r2SCAN+rVV10 gives NaGeTaO5 [C2/c] a density of 5.85 g/cm³, an energy above competing phases of 17 meV/atom and a cohesive energy of 5.98 eV/atom. DFT-HSE06 predicts that BaAs8 [P-1] has a calculated least direct gap of 1.35 eV. DFT-r2SCAN gives CoSr$_{3}$N$_{3}$ [No. 176] a bulk modulus of 62 GPa. r2SCAN+U gives BaCu2O4 [Cmmm] a volume of 16 Å³ per atom. r2SCAN+D4 gives TiOF [No. 123] a formation energy of -3.4 eV per atom. DFT-r2SCAN predicts that the (010) surface of CaAg10Al2 [Fmmm] has a surface energy of 1.0 J/m². DFT-r2SCAN gives Ti2AgC [P63/mmc] a bulk modulus of 132 GPa. Boltzmann equation in r2SCAN+U predicts that V$_{4}$YGd$_{3}$O$_{16}$ [No. 21] (remark: without scattering by spins) has a ratio of the best direction's lattice thermal conductivity to the worst's at 300 K by the Boltzmann equation in r2SCAN+U of 1.25, a lattice thermal conductivity in its worst direction at 300 K by the Boltzmann equation in r2SCAN+U of 5.89 W/(m K), a mean lattice thermal conductivity at 300 K by the Boltzmann equation in r2SCAN+U of 6.44 W/(m K) and a mean lattice thermal conductivity in r2SCAN+U at 300 K in grains of 20 nm of 2.92 W/(m K). rev-vdW-DF2 predicts that Bi2Sn2S5 [Pnma] has a magnetic moment of 0.0 μB per atom. DFT-r2SCAN predicts that Mn3Co20B6 [Fm-3m] has a formation energy of -0.1 eV per atom. Boltzmann equation in r2SCAN+U predicts that CrCuO$_{2}$ [No. 194] has a share of the lattice thermal conductivity that is tunnelling between modes at 300 K by the Boltzmann equation in r2SCAN+U of 0.00 % and a mean width of the phonons, as a share of their frequency, in r2SCAN+U at 300 K of 0.7 %. DFT-r2SCAN predicts that SrAs$_{2}$P [No. 12] has a formation energy of -0.7 eV per atom. DFT-r2SCAN gives ZrY$_{2}$O$_{5}$ [No. 63] an electronic permittivity by r2SCAN of 3.64. DFT-r2SCAN predicts that Mo$_{3}$InMn$_{2}$Se$_{8}$ [No. 166] (remark: the magnetic order is undecided) has a largest atomic moment of 4.24 μB, a magnetisation of 0.25 T and a lead of parallel spins over the best other order of -62 meV per magnetic atom. DFT-r2SCAN gives Nd$_{2}$O$_{2}$CN$_{2}$ [No. 164] a density of 5.45 g/cm³ and an energy above competing phases of -70 meV/atom. Boltzmann equation in r2SCAN, with Ba's mass set to 87.6 predicts that Ga$_{4}$Ba$_{3}$O$_{9}$ [No. 2] (temperature: 300, mass of: Ba, mass: 87.6) has a mean lattice thermal conductivity at 300 K by the Boltzmann equation in r2SCAN, with one element's mass changed of 1.70 W/(m K), a lattice thermal conductivity in its best direction at 300 K by the Boltzmann equation in r2SCAN, with one element's mass changed of 1.94 W/(m K), a lattice thermal conductivity in its worst direction at 300 K by the Boltzmann equation in r2SCAN, with one element's mass changed of 1.55 W/(m K), a ratio of the best direction's lattice thermal conductivity to the worst's at 300 K by the Boltzmann equation in r2SCAN, with one element's mass changed of 1.25, a mean lattice thermal conductivity with one isotope of each element at 300 K by the Boltzmann equation in r2SCAN, with one element's mass changed of 1.70 W/(m K) and a mean width of the phonons, as a share of their frequency, at 300 K by the Boltzmann equation in r2SCAN, with one element's mass changed of 3.17 %. AMSET (on HSE06's bands) gives PbGe3Se4 [Pm] a mobility of electrons in the photodiode of 44.0 cm²/(V s) and a mobility of holes in the photodiode of 28.0 cm²/(V s). r2SCAN+rVV10 predicts that the InBiTe$_{2}$ (21$\bar{3}$4) surface [No. 166] has a surface energy of 0.4 J/m². G0W0 from r2SCAN, with spin-orbit coupling where it matters, at 300 K gives Au2SnO3 [P212121] a density-of-states mass of the electrons by G0W0 of 1.13 mₑ. DFT-r2SCAN predicts that WMo5 [Cmmm] has a density of 11.71 g/cm³, an energy above competing phases of 5 meV/atom, a cohesive energy of 6.01 eV/atom and a states at Fermi level of 0.52 per eV per atom. DFT-r2SCAN gives the Sc$_{5}$Si$_{2}$Sb$_{2}$ (100) surface [No. 64] a work function of 4.4 eV. DFT-r2SCAN predicts that the (111) surface of Tl2PbO4 [Fd-3m] (remark: may be polar) has a surface energy of 0.5 J/m². DFT-r2SCAN gives SnSiTe3 [P21/c] a shear modulus of 6 GPa and a Young's modulus of 15 GPa. anisotropic Eliashberg theory in r2SCAN predicts that Zr$_{2}$HfGe$_{2}$ [No. 127] has a superconducting temperature by anisotropic Eliashberg theory in r2SCAN of 0.7 K. r2SCAN+rVV10 predicts that Ag2CdGeTe4 [I-4] has a lattice thermal conductivity in its best direction at 300 K by the Boltzmann equation in r2SCAN of 0.85 W/(m K). G0W0 from r2SCAN predicts that TiTa5C3 [C2/m] has a lifetime of electrons at 2 eV by G0W0 of 6.8 fs, an inelastic mean free path of electrons at 2 eV by G0W0 of 1.9 nm, an inelastic mean free path of electrons at 5 eV by G0W0 of 0.4 nm, a lifetime of holes at 2 eV by G0W0 of 8.3 fs and an inelastic mean free path of holes at 2 eV by G0W0 of 1.7 nm. DFT-PBEsol predicts that NiAs-type IrSb has a magnetic moment of 0.0 μB per atom. r2SCAN+rVV10 predicts that Ti$_{3}$CBi [No. 63] has a magnetic moment of 0.0 μB per atom. DFT-r2SCAN predicts that ZnTe$_{6}$O$_{13}$ [No. 148] has a density of 6.00 g/cm³, an energy above competing phases of 8 meV/atom and a cohesive energy of 3.72 eV/atom. r2SCAN+rVV10 gives the ZnCu$_{2}$GeTe$_{2}$S$_{2}$ (31$\bar{1}$) surface [No. 5] (remark: may be polar) a surface energy of 0.6 J/m². DFT-r2SCAN predicts that Tb2GeSi [Amm2] has a formation energy of -0.9 eV per atom. DFT-r2SCAN predicts that Ta$_{2}$Si [No. 140] has a ratio of the second-greatest to the greatest of the three principal plasma energies of 0.79, a share of sunlight that a flat surface absorbs of 45 %, a transmittance of daylight through a film 10 nm thick of 20 %, a plasmonic quality −ε1/ε2 at 633 nm of 0.00, a reflectance at 633 nm of 50 % and a contrast of the reflectance between polarisations at 633 nm of 12 points.